Calculated properties

| formula | case | theory | remark | BE(Zn 2p3/2) relative to E_vac of the surface prior to adsorption (single-line experimental calibration) [eV] |
|---|---|---|---|---|
| fluorinated wurtzite ZnO(10-10) slab, 11.9 F per nm² | surface Zn atom (bonded to 3 O and 2 F; 1.4 Å below the adsorbate-free surface's top heavy atom) beside intact adsorbed aniline, at a coverage of 0.75/nm² | HSE06 ΔSCF on r2SCAN+rVV10 geometries | its lab check passed, but had no case like this; the surface is metastable, as it has a lower form; its calibration, in a metal, may not carry over; a bond of the surface opens | 1028.29 |
| clean (10-10)-oriented AlN surface | Zn atom (in C2H5Zn; bonded to C, and to N of the surface) of the adsorbed product of the step ZnEt2 → ZnEt* + Et*, at a coverage of 1.08/nm² | HSE06 ΔSCF on r2SCAN+rVV10 geometries | its lab check passed, but had no case like this; its calibration, in a metal, may not carry over; the product may have lower forms | 1027.53 |
| (2×1)-reconstructed Ge(100) surface with one Ge–OH and one Ge–H per dimer, all Ge–OH on the same side of the row | Zn atom (in C2H5Zn; bonded to C, and to 2 O of the surface) of reacted ZnEt2 (split into C2H6OZn (with OH from the slab, on O) and C2H5 (on Ge)), at a coverage of 0.78/nm² | PBEsol ΔSCF on r2SCAN+rVV10 geometries | its lab check passed, but had no case like this; its calibration, in a metal, may not carry over; other products may be lower | 1026.39 |
| bare zinc-blende ZnS(110) | surface Zn atom (bonded to 3 S, and to Cl of the adsorbate; 2.2 Å below the adsorbate-free surface's top heavy atom) beside reacted SiCl4 (split into Cl3Si (on S and Zn) and Cl (on Zn)), at a coverage of 0.82/nm² | r2SCAN ΔSCF on r2SCAN+rVV10 geometries | its lab check passed, but had no case like this; its calibration, in a metal, may not carry over; other products may be lower | 1027.61 |